Computed values

In3GaSe3S (Cm) (+0.5% uniaxial strain along [001]) was studied in rVV10, where its E_strained − E_unstrained equals 0.124 meV per atom and its uniaxial stress (+ tensile, − compressive) equals 0.276 GPa. HgZn2CdSSe3 (Cm) (+1.5% biaxial strain in the (001) plane, other dimensions held) was studied in r²SCAN, where its E_strained − E_unstrained equals 4.480 meV per atom and its ⟨σ_∥⟩ (tension positive) equals 1.859 GPa. Within PET-MAD-S 1.6 (machine-learned potential), Cd2STe (P-4m2) (+2.4% uniaxial strain along [100]) is found to have an E_strained − E_unstrained of 1.827 meV per atom and a uniaxial stress (+ tensile, − compressive) of 0.862 GPa. Within r²SCAN, wurtzite InP (+3% shear strain between [11-20] and [0001]) is found to have an E_strained − E_unstrained of 2.038 meV per atom and a shear stress component of 0.844 GPa. Within r²SCAN, stannite Cu2CdSnS4 (+2.4% uniaxial strain along [001]) is found to have an E_strained − E_unstrained of 1.676 meV per atom and a uniaxial stress (+ tensile, − compressive) of 1.089 GPa. Within GFN1-xTB (tight binding), Ag3CuCl4 (I-42m) (+1.2% biaxial strain in the (100) plane) is found to have an E_strained − E_unstrained of 0.468 meV per atom and a ⟨σ_∥⟩ (tension positive) of 0.263 GPa. Ba4ZnCd (Cmmm) (-3% biaxial strain in the (001) plane) was studied in PET-OMat-S (machine-learned potential), where its E_strained − E_unstrained equals 8.070 meV per atom and its ⟨σ_∥⟩ (tension positive) equals -0.981 GPa. K2CdSnS4 (I-42m) (+1% biaxial strain in the (110) plane) was studied in r²SCAN, where its E_strained − E_unstrained equals 1.035 meV per atom and its ⟨σ_∥⟩ (tension positive) equals 0.637 GPa. CoPS (Pmn21) (+2% uniaxial strain along [100], other dimensions held) was studied in PET-OMat-S (machine-learned potential), where its E_strained − E_unstrained equals 3.985 meV per atom and its uniaxial stress (+ tensile, − compressive) equals 4.639 GPa. Within r²SCAN, Ga2AlN3 (I-4m2) (-1.6% uniaxial strain along [110]) is found to have an E_strained − E_unstrained of 1.660 meV per atom and a uniaxial stress (+ tensile, − compressive) of -2.806 GPa. Within r²SCAN, Pt2Cu5Ni (I4/mmm) (+2% biaxial strain in the (100) plane) is found to have an E_strained − E_unstrained of 9.367 meV per atom and a ⟨σ_∥⟩ (tension positive) of 5.994 GPa. Within r2SCAN-L, Al4NAs3 (Amm2) (+1% biaxial strain in the (010) plane) is found to have an E_strained − E_unstrained of 1.760 meV per atom and a ⟨σ_∥⟩ (tension positive) of 1.581 GPa. Within SevenNet-0+D3(BJ) (machine-learned potential), Bi3AsSe6 (R3m) (+2% biaxial strain in the (0001) plane) is found to have an E_strained − E_unstrained of 4.370 meV per atom and a ⟨σ_∥⟩ (tension positive) of 1.297 GPa. Pb5SeTe4 (C2/m) (+3% biaxial strain in the (010) plane, other dimensions held) was studied in r²SCAN, where its E_strained − E_unstrained equals 18.00 meV per atom and its ⟨σ_∥⟩ (tension positive) equals 2.654 GPa. InGaAlAs3 (P3m1) (+3% uniaxial strain along [0001]) was studied in GFN1-xTB (tight binding), where its E_strained − E_unstrained equals 5.099 meV per atom and its uniaxial stress (+ tensile, − compressive) equals 2.386 GPa. rhombohedral KNbO3 (R3m) (+1% biaxial strain in the (10-10) plane) was studied in DFT-LDA, where its E_strained − E_unstrained equals 1.721 meV per atom and its ⟨σ_∥⟩ (tension positive) equals 2.218 GPa.